Task: estimate the r²SCAN+rVV10 result for the (11-20) face of rhombohedral Ca<sub>3</sub>Pm<sub>3</sub>Tl<sub>2</sub>ON (R3m).
Answer: work function 2.41 eV

Task: estimate the AFQMC on the volume (with the RPA's size correction and r²SCAN's curve) result for ZrSi2O6 (P-31m).
Answer: volume by AFQMC 9.39 Å³ per atom and bulk modulus by AFQMC 267 GPa

Task: estimate the r2SCAN result for monoclinic Ga<sub>2</sub>RuO<sub>6</sub> (C2/m) (remark: the magnetic order is undecided).
Answer: net moment 0.00 μB per atom

Task: estimate the r²SCAN+U result for monoclinic iron(III) fluoride (C2).
Answer: net moment 0.00 μB per atom

Task: estimate the r²SCAN+rVV10 result for V6Si4O13F2 (P-1).
Answer: energy of formation -2.75 eV per atom

Q: What does r2SCAN give for triclinic ScTeI<sub>7</sub> (P-1)?
A: The energy of formation is -0.72 eV per atom.

Q: What does r2SCAN give for orthorhombic Ho<sub>2</sub>Rh<sub>3</sub>Ge<sub>5</sub> (Ibam)?
A: The volume is 17.6 Å³ per atom.

Task: estimate the r2SCAN result for R-Nb2O5 (C2/m).
Answer: density 4.50 g/cm³ and cohesive energy 6.75 eV/atom
In experiments on Nb2O5 (phase not stated), the density is 4.47 g/cm³ and the cohesive energy is 6.85 eV per atom (atomization enthalpy at 298 K, from measured heats, thermochemical cycle).

Q: What does r2SCAN give for Cr3TaS8 (P-6m2)?
A: The volume is 18.7 Å³ per atom.

Task: estimate the r2SCAN result for cubic SrRu<sub>4</sub>O<sub>12</sub> (Im-3).
Answer: shear modulus 111 GPa and Young's modulus 244 GPa

Task: estimate the r2SCAN result for rhombohedral NiPd<sub>4</sub> (R-3m).
Answer: largest atomic moment 1.14 μB, magnetisation 0.38 T, size of the spin polarisation at Fermi level 60 % and lead of parallel spins over the best other order 22 meV per magnetic atom

Task: estimate the r2SCAN result for cubic LiFe<sub>3</sub>Pd<sub>4</sub>Al<sub>8</sub> (Pm-3m).
Answer: energy of formation -0.57 eV per atom